Simulation summary

Co2AuCu2In [P3m1], at 8 GPa
functional: DFT-PBEsol
density of states within about 0.2 eV of the Fermi level: 1.006 states/eV per atom
spin polarisation near the Fermi level: -58.16 %
largest spin moment on one atom: 1.060 μB

CoTeBr [P3m1], on the lattice of RhTeBr
functional: r²SCAN+rVV10
shear modulus (Hill average): 16.16 GPa
Young's modulus (Hill average): 38.86 GPa
elastic constant C11: 94.44 GPa
elastic constant C12: 20.65 GPa
elastic constant C13: 5.41 GPa

BaFe2SnO6 [P4/mmm, no. 123]
functional: rigid-ion Morse (force field)
elastic constant C11: 208.0 GPa
elastic constant C12: 181.8 GPa
elastic constant C13: 95.48 GPa
elastic constant C33: 297.4 GPa
elastic constant C44: -126.7 GPa

K2HgSiTe4 [I-42m, no. 121], +0.75% uniaxial deformation along [001]
functional: PBE0
calculated smallest direct gap: 2.359 eV
energy relative to the unstrained cell: 0.205 meV/atom
uniaxial stress, positive in tension: 0.382 GPa